Simulation summary

Crystal & Symmetry & System & Theory & Remark & Result \\
\hline
monoclinic AlNi$_{8}$Y$_{7}$F$_{40}$ & P2 & - & r2SCAN+U & - & formation energy from the elements -3.4 eV/atom \\
tetragonal BiCa$_{2}$Cs$_{2}$Sb & P4mm & - & HSE06 & - & computed bandgap 2.0 eV \\
Mg5Zn2NiO8 & P4/mmm & - & r2SCAN+U & - & net magnetization 0.0 μ_B/atom \\
CsLi2Ba4As3 & P-3m1 & - & r2SCAN+rVV10 & - & ρ$_{calc}$ 3.73 g/cm3; energy relative to competing phases 79 meV atom⁻¹; crystal binding energy relative to isolated atoms 3.19 eV/atom; DOS at E$_{F}$ 0.18 per eV per atom \\
orthorhombic Ni$_{2}$La$_{2}$Se & Cmmm & (010) face & r2SCAN & - & r²SCAN adsorption energy E$_{ads}$ of molecularly adsorbed N$_{2}$ -0.91 eV \\
orthorhombic V$_{3}$NiNaO$_{9}$ & Ama2 & - & PBEsol & the magnetic order is undecided & net magnetization 0.1 μ_B/atom \\
triclinic Hf$_{5}$U$_{4}$P$_{10}$ & P$\bar{1}$ & - & r2SCAN & - & cell volume per atom 21 Å^3/atom \\
monoclinic Ta$_{2}$S$_{3}$ & P2$_{1}$/m & - & r2SCAN & - & ρ$_{calc}$ 8.53 g/cm3; energy relative to competing phases 64 meV atom⁻¹; crystal binding energy relative to isolated atoms 6.11 eV/atom; DOS at E$_{F}$ 0.45 per eV per atom \\
MgPd2Al2 & P4/mbm & - & r2SCAN & - & formation energy from the elements -0.7 eV/atom \\
Zn12As7Te2 & C2/m & - & r2SCAN & - & formation energy from the elements -0.3 eV/atom \\
orthorhombic SnCa$_{8}$Ba$_{7}$O$_{16}$ & Pmn2$_{1}$ & - & r2SCAN0 & - & computed smallest direct gap 3.88 eV; ρ$_{calc}$ 4.97 g/cm3; energy relative to competing phases 141 meV atom⁻¹ \\
triclinic CH$_{3}$NH$_{3}$InGe$_{2}$Cl$_{6}$ & P1 & - & r2SCAN+rVV10 & - & ρ$_{calc}$ 2.61 g/cm3; energy relative to competing phases 84 meV atom⁻¹; crystal binding energy relative to isolated atoms 3.37 eV/atom \\